Calculated properties

We ran DFT-LDA on Pb substituting for Ga in a sheet of AlGaTe2 (20% Pb) (remark: doubtful) and found that its net μ_spin per cell is 0.473 μ_B and its largest on-site spin moment is 0.073 μ_B.
We ran GGA-PBEsol on a Sn substitutional on Nb (SnNb) (3-fold site) in rhombohedral ordered Na0.5Li0.5NbO3 [R3] (1 in 8) and found that its net μ_spin per cell is 1 μ_B and its largest on-site spin moment is 0.160 μ_B.
We ran PBE+D3 on a Cu substitutional on Zn (CuZn) in hexagonal ordered Mg0.5Zn0.5Se [P63mc] (25% Cu) (remark: doubtful) and found that its net μ_spin per cell is 0.000 μ_B and its largest on-site spin moment is 0.000 μ_B.
We ran r2SCAN meta-GGA on a Zn substitutional on Ga (ZnGa) in a sheet of InGa2Al3Te6 (1 in 6) and found that its net μ_spin per cell is 1 μ_B and its largest on-site spin moment is 0.114 μ_B.